r2SCAN+SOC gives Mg2Pt5Au [Pbam] a near-Fermi-level density of states (DOS, window half-width ≈ 0.4 eV) of 0.721 states/eV per atom.
r2SCAN+SOC predicts that a La3In2Ga(10-10) slab [P-3m1] (9.4 Å thick layer) has a near-Fermi-level density of states (DOS, window half-width ≈ 0.2 eV) of 0.526 states/eV per atom.
OFR2 predicts that V6W5Mo [C2/m] has a near-Fermi-level density of states (DOS, window half-width ≈ 0.4 eV) of 0.917 states/eV per atom.
HSE03 gives a Ta3Nb3Pt2(10-10) slab [R32] (8.4 Å thick layer) a near-Fermi-level density of states (DOS, window half-width ≈ 0.2 eV) of 0.831 states/eV per atom.